First-principles data

| Formula | Space group | Case | Theory | Result |
|---|---|---|---|---|
| Ba3As | R-3m | (11-20) surface, 4.6 Å film | DFT (r2SCAN) | mean distance to the nearest neighbour 3.485 Å; distance between the film's outermost nuclei 2.511 Å; shortest distance between two atoms 3.047 Å |
| (010)-oriented Ga₄BNP₄ surface | Cm, no. 8 | thickness t = 7.2 Å | hybrid DFT (HSE06) | mean distance to the nearest neighbour 2.010 Å; distance between the film's outermost nuclei 6.189 Å; shortest distance between two atoms 1.424 Å |
| (112̄0)-oriented Al₃Ag₅ surface | R3m, no. 160 | thickness t = 5.8 Å | DFT (r2SCAN) | mean distance to the nearest neighbour 2.682 Å; distance between the film's outermost nuclei 4.212 Å; shortest distance between two atoms 2.656 Å |
| (100)-oriented CaSr₈ surface | I4/mmm, no. 139 | thickness t = 12.4 Å | DFT (r2SCAN) | mean distance to the nearest neighbour 4.186 Å; distance between the film's outermost nuclei 10.54 Å; shortest distance between two atoms 4.138 Å |
| NiO2 | P63mc | sheet, 3 layers | HSE06+D3 | mean distance to the nearest neighbour 1.846 Å; height between the outermost atoms 11.04 Å; mean spacing of the layers 4.586 Å |
| (112̄0)-oriented Ga₄BP₄Sb surface | R3m, no. 160 | thickness t = 3.8 Å | DFT (r2SCAN) | mean distance to the nearest neighbour 2.200 Å; distance between the film's outermost nuclei 2.940 Å; shortest distance between two atoms 1.863 Å |
| (001)-oriented Ni₄HfP₂ surface | P4₂/mnm, no. 136 | thickness t = 5.3 Å | DFT (r2SCAN) | mean distance to the nearest neighbour 2.266 Å; distance between the film's outermost nuclei 3.745 Å; shortest distance between two atoms 2.183 Å |
| (112̄0)-oriented BiRbF₆ surface | R3̄, no. 148 | thickness t = 7.8 Å | DFT (r2SCAN) | mean distance to the nearest neighbour 2.115 Å; distance between the film's outermost nuclei 7.040 Å; shortest distance between two atoms 1.990 Å |
| V4Pd5 | I4/mmm | (001) surface, 3.7 Å film | DFT (r2SCAN) | mean distance to the nearest neighbour 2.442 Å; distance between the film's outermost nuclei 1.902 Å; shortest distance between two atoms 2.275 Å |
| CoPdNi2 | P4/mmm | (110) surface, 7.3 Å film | DFT (r2SCAN) | mean distance to the nearest neighbour 2.426 Å; distance between the film's outermost nuclei 5.842 Å; shortest distance between two atoms 2.365 Å |
| (101)-oriented Ni₄Pt₅Co₄ surface | I4/m, no. 87 | thickness t = 10.2 Å | DFT (r2SCAN) | mean distance to the nearest neighbour 2.480 Å; distance between the film's outermost nuclei 9.911 Å; shortest distance between two atoms 2.411 Å |
| (110)-oriented Fe₂MnGe surface | F4̄3m, no. 216 | thickness t = 6.0 Å | DFT (PBEsol) | mean distance to the nearest neighbour 2.403 Å; distance between the film's outermost nuclei 4.311 Å; shortest distance between two atoms 2.363 Å |
| (100)-oriented PdBaSi₃ surface | I4mm, no. 107 | thickness t = 6.6 Å | DFT (r2SCAN) | mean distance to the nearest neighbour 2.628 Å; distance between the film's outermost nuclei 4.731 Å; shortest distance between two atoms 2.375 Å |
| (100)-oriented RuMoNb₆ surface | I4/mmm, no. 139 | thickness t = 6.8 Å | DFT (r2SCAN) | mean distance to the nearest neighbour 2.732 Å; distance between the film's outermost nuclei 4.636 Å; shortest distance between two atoms 2.618 Å |
| (101̄0)-oriented Bi₂UO₆ surface | P3̄m1, no. 164 | thickness t = 10.0 Å | hybrid DFT (HSE06) | mean distance to the nearest neighbour 2.096 Å; distance between the film's outermost nuclei 8.852 Å; shortest distance between two atoms 1.914 Å |
| MgAg3 | - | (0001) film, about 7 Å thick, with Cu for the outermost Ag | DFT (PBEsol) | mean distance to the nearest neighbour 2.667 Å; height between the outermost atoms 4.614 Å; distance from a replaced site to the nearest atom of the rest of the film 2.585 Å |